Computed values

Pt2B (P63/mmc), Cl substituting for B, 1 in 8 by HSE -> average DOS within approximately ±0.4 eV of the Fermi level 0.290 states/eV per atom